InScCs2F6 (Fm-3m, no. 225) was studied in r²SCAN+rVV10, where its ΔHf equals -3.35 eV atom⁻¹.